Calculated properties

| Compound | System | Method | Remark | Result |
|---|---|---|---|---|
| amorphous In-Ga-Zn oxide (In:Ga:Zn = 1:2:1) | Ga atom (bonded to 4 O; 3.50 Å from the defect) at an O vacancy (charge 0; the missing O was bonded to 1 In, 2 Ga and 1 Zn; nearest metals In at 1.4 Å, Ga at 1.8 Å, Zn at 2.5 Å, Ga at 2.5 Å and Ga at 3.5 Å) | LAK on r2SCAN geometries | such values missed their lab check; a learned potential made the glass; the sign means little, as η is near 1 | C_Q (e²qQ/h) of ⁷¹Ga -19.3 MHz |
| gaseous FeCl(CO)⁺ | quintet, cation of: carbonylchloroiron | ωB97X-D3(BJ) | - | Fe–Cl separation 2.061 Å; Fe–C separation 2.199 Å; θ_C-Fe-Cl 177 ° |
| gas-phase dissociative ionization e⁻ + Mo(NtBu)2Me → Mo(NtBu)Me + NtBu⁺ (rearranged) + 2 e⁻ | - | B2GP-PLYP-D3(BJ)//ωB97X-D3(BJ) | not checked against measurements; the double hybrid and the other functionals disagree | thermodynamic threshold (T = 0 K) 11.35 eV |
| gas-phase reaction V(NtBu)Br3 → V(NtBu)Br2 + Br | - | a collision-limit estimate on ωB97M-V//PBE0-D3(BJ) | not checked against measurements; unsure, as CCSD(T) disagrees | log10 k∞ (s⁻¹), upper bound, 200 °C -8.5; log10 k∞ (s⁻¹), upper bound, 300 °C -3.8; log10 k∞ (s⁻¹), upper bound, 400 °C -0.5 |
| non-crystalline In–Ga–Zn oxide with [In]:[Ga]:[Zn] = 1:1:2 | O atom (bonded to 2 In and 1 Zn; to 2 In and 2 Zn without the defect; 3.64 Å from the defect) at an O vacancy (charge +2; the missing O was bonded to 2 Ga and 1 Zn; nearest metals Ga at 1.7 Å, Zn at 1.9 Å, Ga at 1.9 Å, Zn at 3.3 Å and In at 3.3 Å) | r2SCAN | such values missed their lab check; a learned potential made the glass; the structure isn't a minimum in HSE06; includes a lasting rearrangement of the glass | C_Q(¹⁷O) 3.85 MHz; EFG asymmetry parameter η 0.67 |
| baddeleyite-type HfO2 | Hf-site Y, charge 0, spin 1/2, about C1 symmetry, nucleus: O with 3 Hf at 2.04 to 2.16 Å, 2.74 Å from the atom with the most spin | HSE06 | a lower, rearranged state exists | smallest-magnitude principal value of the ¹⁷O hyperfine tensor 0.15 MHz; ¹⁷O A-tensor eigenvalue of intermediate magnitude -0.21 MHz; largest-magnitude principal value of the ¹⁷O hyperfine tensor -32.8 MHz; core-polarisation term of the isotropic ¹⁷O HFCC 9.20 MHz |
| regular As-As bond near the Al2O3/As-terminated In0.5Ga0.5As(001) interface | 1.2 Å into the In0.5Ga0.5As from interface 2, the lower As-terminated (001) face of In0.5Ga0.5As against Al2O3, at a site bonded to 1 Al + 1 As + 1 Ga + 1 In | HSE06 | one site in one model | total spin moment in charge state +1 1 Bohr magnetons; d_min(As–As) across the vacancy, q = +1 4.87 Å; peak single-atom spin from Hirshfeld population analysis, on As, in the +1 charge state 0.71 Bohr magnetons |
| pristine Ru(0001) | bis(ethylcyclopentadienyl)ruthenium adsorbed on a full inhibitor layer of aniline (bound by aniline → C6H6N* + ½ H2; 1.9 per nm²), less one molecule per cell,, 1.57 nm² surface unit cell | transition-state theory on optB88-vdW//r2SCAN+rVV10 | not checked against measurements; with estimated vibrations | activation energy for molecular desorption from the Arrhenius equation at 250 °C 1.89 eV; log10 of the rate coefficient for molecular desorption in s⁻¹ at 150 °C -4.1; log10 of the rate coefficient for molecular desorption in s⁻¹ at 250 °C 0.3; log10 of the rate coefficient for molecular desorption in s⁻¹ at 350 °C 3.2 |